First-principles data

Within HSE06 (partly with r2SCAN force constants) + T-matrix and Boltzmann transport, Mn on C's site in 4H-SiC (4H polytype, quasi-cubic (k) C site, charge +1, 2 unpaired electrons, Mn relaxed off the site, like an interstitial beside a vacancy, no free-carrier scattering, 1e20 defects/cm³, averaged over directions) (remark: the same calculation in r2SCAN missed its lab check on dopants that give free carriers; leaves out scattering by the defect's spin or reorientation; from a small supercell, whose images affect the defect strongly) is found to have a lattice thermal conductivity at room temperature with defect scattering from the mass difference only of 255 W m-1 K-1.
Within PBEsol (partly with r2SCAN force constants) + T-matrix and Boltzmann transport, Ce_Ga in wurtzite GaN (defect charge +1, conc. 1E20 cm-3, w/o free-carrier scattering, directional avg.) (remark: the same calculation in r2SCAN missed its lab check on dopants that give free carriers; the defect's scattering is probably a little low) is found to have a phonon thermal conductivity at room temperature with defect-induced force-constant changes but no mass difference of 95.4 W m-1 K-1.
Within r2SCAN + T-matrix and Boltzmann transport, Ir on Si's site in zinc-blende GeSi (F-43m) (ordered model, charge +1, no free-carrier scattering) (remark: this method missed its lab check on dopants that give free carriers; the real, disordered material conducts heat much less well) is found to have a κ_lat(300 K) at a defect concentration of 1×10¹⁷ cm⁻³ of 126 W m-1 K-1, a lattice component of the thermal conductivity at room temperature with 1 × 10¹⁸ defects per cm³ of 115 W m-1 K-1, a 300 K lattice thermal conductivity at a defect density of 1E19 cm-3 of 82.0 W m-1 K-1, a lattice heat conductivity for 1 × 10²⁰ defects per cubic centimetre at room temperature of 38.7 W m-1 K-1 and a κph (T = 300 K, n_def = 1 × 10²¹ cm⁻³) of 12.5 W m-1 K-1.
Within HSE06 (partly with r2SCAN force constants) + T-matrix and Boltzmann transport, Pd on Al's site in wurtzite AlN (P63mc) (charge -3, no free-carrier scattering, 1e20 defects/cm³, averaged over directions) (remark: the same calculation in r2SCAN missed its lab check on dopants that give free carriers; from a small supercell, whose images affect the defect strongly; rough, as an atom is too loosely held to be harmonic) is found to have a lattice thermal conductivity at room temperature with defect scattering from the mass difference only of 148 W m-1 K-1.
Within PBEsol (partly with r2SCAN force constants) + T-matrix and Boltzmann transport, Mn_Ge in diamond-cubic Ge (uncharged, 3 unpaired e⁻) (remark: the same calculation in r2SCAN missed its lab check; leaves out scattering by the defect's spin or reorientation; from a small supercell, whose images affect the defect strongly; the host's gap nearly or wholly closes in this functional) is found to have a κ_lat(300 K) at a defect concentration of 1×10¹⁷ cm⁻³ of 49.7 W m-1 K-1, a lattice component of the thermal conductivity at room temperature with 1 × 10¹⁸ defects per cm³ of 48.2 W m-1 K-1, a 300 K lattice thermal conductivity at a defect density of 1E19 cm-3 of 40.4 W m-1 K-1, a lattice heat conductivity for 1 × 10²⁰ defects per cubic centimetre at room temperature of 23.5 W m-1 K-1 and a κph (T = 300 K, n_def = 1 × 10²¹ cm⁻³) of 9.23 W m-1 K-1.
Within r2SCAN + T-matrix and Boltzmann transport, Ti_Ga in zinc-blende GaAs (F-43m) (charge 0, 1 unpaired e⁻, defect conc. 1E20/cm³) (remark: this method missed its lab check; leaves out scattering by the defect's spin or reorientation) is found to have a lattice thermal conductivity at room temperature with defect scattering from the mass difference only of 40.6 W m-1 K-1 and a phonon thermal conductivity at room temperature with defect-induced force-constant changes but no mass difference of 27.2 W m-1 K-1.
Within r2SCAN + T-matrix and Boltzmann transport, Y_In in wurtzite InN (neutral point defects, number density 1·10²⁰ cm⁻³) (remark: this method missed its lab check) is found to have a 300 K lattice thermal conductivity k⊥c of 86.2 W m-1 K-1 and a κph(300 K) along c of 88.7 W m-1 K-1.
Within r2SCAN + T-matrix and Boltzmann transport, Se on C's site in C (Fd-3m) (charge +1, 1 unpaired electron, no free-carrier scattering, 1e20 defects/cm³) (remark: this method missed its lab check on dopants that give free carriers; leaves out scattering by the defect's spin or reorientation) is found to have a kL (T = 300 K, boundary scattering length 20 nm) of 57.4 W m-1 K-1, a kL (T = 300 K, boundary scattering length 100 nm) of 133 W m-1 K-1 and a kL (T = 300 K, boundary scattering length 1000 nm) of 213 W m-1 K-1.